DFT results

| Compound | Symmetry | Functional | Remark | Energy of formation [eV per atom] |
|---|---|---|---|---|
| BaLi2SiTe3Se | Cm, No. 8 | DFT (LDA) | doubtful: it includes the strain energy of another functional's geometry | -0.97 |
| Zn3Mg3Se5Te | P3m1, No. 156 | DFT (PBEsol) | - | -0.84 |
| Hf3TaN | Pm-3m | SG4 | - | -0.75 |
| LiBiF4 | I4_1/amd, No. 141 | DFT (PBEsol) | - | -2.54 |